{"compound": "RbHS(010) slab", "space_group": "#11", "system": "10.1 Å thick film", "method": "HSE06", "distance between the film's outermost nuclei [Å]": 8.871, "shortest distance between two atoms [Å]": 1.344}
{"compound": "Mo2C(11-20) slab", "space_group": "#166", "system": "10.4 Å thick film", "measured": "Mo2C (phase not stated): work function 4.74 eV", "method": "HISS", "work function [eV]": 3.97}
{"compound": "ordered InP0.5Sb0.5", "space_group": "#11", "method": "r2SCAN", "shortest distance between two atoms [Å]": 2.697}
{"compound": "Ti5ZnGa2(100) slab", "space_group": "#139", "system": "6.0 Å thick film", "method": "r2SCAN", "surface energy [J/m²]": 1.85}
{"compound": "YCuS2", "space_group": "P3m1", "system": "(11-20) surface, 3.9 Å film", "method": "r2SCAN", "ionization potential [eV]": 4.95}
{"compound": "Pt", "space_group": "#139", "system": "substitutional Y atom, on 1 of 36 sublattice sites", "method": "PBEsol", "density of states within about 0.4 eV of the Fermi level [states/eV per atom]": 1.374}
{"compound": "SnGeSi10", "space_group": "Pmm2", "system": "Pb substituting for Si (site 8 of 10), 1 in 20", "method": "OFR2", "computed gap between filled and empty levels [eV]": 0.000}
{"compound": "Y3Pt2Au3", "space_group": "P31m", "method": "HSE06", "density of states within about 0.4 eV of the Fermi level [states/eV per atom]": 0.468}
{"compound": "Rb2Cu2TiTe4", "space_group": "C222", "method": "HSE06", "lattice constant a [Å]": 6.205, "lattice constant b [Å]": 14.78, "lattice constant c [Å]": 6.200}
{"compound": "TaVPt6", "space_group": "P4/mmm", "system": "Hf substituting for V, 1 in 4", "method": "r2SCAN", "net spin moment of the cell [μB]": 7.313, "largest spin moment on one atom [μB]": 2.211}
{"compound": "PtV2Te6", "space_group": "#12", "system": "2D sheet, 2L", "method": "HISS", "net moment [μB per atom]": 0.34}
{"compound": "NiTe", "space_group": "R3m", "system": "(11-20) surface, 15.5 Å film", "method": "r2SCAN", "work function [eV]": 4.71}
{"compound": "VMoB2", "space_group": "Pmc21", "method": "r2SCAN", "mean distance from Mo to its 7 nearest neighbours [Å]": 2.314}
{"compound": "Co3CuAl2", "space_group": "#99", "method": "PBEsol", "density of states within about 0.4 eV of the Fermi level [states/eV per atom]": 0.834, "spin polarisation near the Fermi level [%]": -32.58, "largest spin moment on one atom [μB]": 1.381}
{"compound": "δ′-Ti2N", "system": "substitutional Zr on the Ti site, on 1 of 20 sublattice sites", "method": "LDA", "density of states within about 0.4 eV of the Fermi level [states/eV per atom]": 0.493}
{"compound": "powellite (CaMoO4)", "system": "substitutional Ni on the Mo site, on 1 of 4 sublattice sites", "method": "TM", "net spin moment of the cell [μB]": 4, "largest spin moment on one atom [μB]": 1.370}
{"compound": "Ge7Sb", "space_group": "#160", "method": "r2SCAN", "remark": "doubtful: the cell is unstable against strain in DFT", "shear modulus (Hill average) [GPa]": 21.67, "Young's modulus (Hill average) [GPa]": 59.16, "Poisson's ratio (Hill average)": 0.365, "longitudinal speed of sound in a polycrystal [km/s]": 4.000, "transverse speed of sound in a polycrystal [km/s]": 1.846, "elastic Debye temperature [K]": 226.0}
{"compound": "Mg4Au2Sn", "space_group": "R-3m", "system": "In substituting for Sn, 1 in 4", "method": "OFR2", "remark": "doubtful: it includes the strain energy of another functional's geometry", "substitution energy [eV]": -0.05}
{"compound": "BiGaO3(010) slab", "space_group": "#26", "system": "5.9 Å thick film", "method": "LDA", "remark": "doubtful: it includes the strain energy of another functional's geometry", "surface energy [J/m²]": 1.17}
{"compound": "CaZnGa3(100) slab", "space_group": "#119", "system": "8.3 Å thick film", "method": "LDA", "work function [eV]": 4.01}
{"compound": "UBC(100) slab", "space_group": "#63", "system": "7.2 Å thick film", "method": "PBEsol+SOC", "work function [eV]": 3.49}
{"compound": "TiNb2Cu", "space_group": "#99", "system": "substitutional vanadium on the Ti site, on 1 of 8 sublattice sites", "method": "PET-OMat-S (machine-learned potential)", "substitution energy [eV]": 0.39}
{"compound": "Pb6SSe2Te3", "space_group": "#156", "system": "neutral Pb vacancy (site 4 of 6), 36-atom simulation cell, with respect to the elemental phases", "method": "MACE-MPA-0 (machine-learned potential)", "defect formation energy [eV]": 1.37}
{"compound": "VTe2", "space_group": "#160", "system": "2D sheet, 1-layer slab", "method": "r2SCAN+D3(BJ)", "cleavage energy [J/m²]": 0.41}
{"compound": "Li2Ga22Ge3", "space_group": "P1", "system": "middle pair", "method": "PBEsol", "shortest distance between the two Li atoms [Å]": 3.982}
{"compound": "TiRuRhAl", "space_group": "#216", "system": "substitutional Si on the Al site, on 1 of 8 sublattice sites", "method": "optB88-vdW", "density of states within about 0.4 eV of the Fermi level [states/eV per atom]": 0.375}
{"compound": "Nb4GaC2P", "space_group": "P-6m2", "system": "neutral C vacancy, 32-atom cell", "method": "r2SCAN+rVV10+SOC", "density of states within about 0.4 eV of the Fermi level [states/eV per atom]": 0.394}
{"compound": "In2Ga3Al3Sb8", "space_group": "P1", "system": "neutral In-on-Al antisite (site 2 of 3), 32-atom cell, from the pure elements", "method": "PBEsol", "defect formation energy [eV]": 0.17}
{"compound": "CaAuAl2", "space_group": "Cmcm", "system": "(001) surface, 3.5 Å film", "method": "TM", "work function [eV]": 3.90}
{"compound": "Na2TiTeO6", "space_group": "#146", "method": "MACE-MPA-0 (machine-learned potential)", "energy of formation [eV per atom]": -2.11}
{"compound": "In2ZrTe3", "space_group": "C2/m", "system": "(010) surface, 6.4 Å film", "method": "r2SCAN", "ionization potential [eV]": 4.53}
{"compound": "La4AgGa", "space_group": "#124", "system": "neutral Ga on the La site, cell size N_atoms = 24", "method": "OFR2", "density of states within about 0.4 eV of the Fermi level [states/eV per atom]": 1.227}